Task: estimate the AM05 result for Hf2ZrTaTi8 (space group C2/m) (remark: doubtful: it includes the strain energy of another functional's geometry).
Answer: ΔHf 0.04 eV per atom